Task: estimate the optB88-vdW//rev-vdW-DF2 result for RuCl2(CO)3 adsorbed on Ru(0001) with an Al precoverage of 13.2 nm⁻² (1.59 nm² cell) (remark: the same calculation in rev-vdW-DF2 missed its lab check on clean surfaces; an adsorbed state may be short-lived; it may split as it lands; the search may have missed a lower arrangement of the layer; the clean surface's cell may differ in width).
Answer: weakening of adsorption relative to the clean surface (positive if weaker) 0.84 eV

Q: What does optB88-vdW//rev-vdW-DF2 give for MoOF4 adsorbed on Mo(110) with an F precoverage of 10.7 nm⁻² (1.12 nm² cell) (remark: the same calculation in rev-vdW-DF2 missed its lab check on clean surfaces; the layer rearranges into a higher form than its reference, and a lower one may exist; an adsorbed state may be short-lived; it may split as it lands; the layer has a lower arrangement that the search missed)?
A: The weakening of adsorption relative to the clean surface (positive if weaker) is 1.29 eV.

Task: estimate the optB88-vdW//rev-vdW-DF2 result for H(ads) on Ir(111) precovered with C5H5 at 2.5 groups/nm² (1.61 nm² cell) (remark: the same calculation in rev-vdW-DF2 missed its lab check on clean surfaces; the clean surface's cell may differ in width).
Answer: weakening of adsorption relative to the clean surface (positive if weaker) 0.04 eV

Q: What does optB88-vdW//rev-vdW-DF2 give for WCl5 adsorbed on Si-terminated tetragonal WSi2(112) precovered with 5.6 I per nm² (1.24 nm² cell) (remark: the same calculation in rev-vdW-DF2 missed its lab check on clean surfaces; the surface itself rearranges; the layer rearranges into a higher form than its reference, and a lower one may exist; the layer has a lower arrangement that the search missed; may include a further rebuilding of the surface; it binds differently on the clean surface)?
A: The weakening of adsorption relative to the clean surface (positive if weaker) is 2.20 eV.

Task: estimate the RPBE//rev-vdW-DF2 result for atomic Co adsorbed on Al/Co-terminated CoAl(110) precovered with 6.6 Cl per nm² (0.91 nm² cell) (remark: the same calculation in rev-vdW-DF2 missed its lab check on clean surfaces; may include the slab's own magnetism; the program warned about an electronic state).
Answer: weakening of adsorption relative to the clean surface (positive if weaker) 0.04 eV